Calculated properties

With r2SCAN, we obtain for Y2CoAu (P4/mmm) a volume per atom of 21.3 Å³ per atom.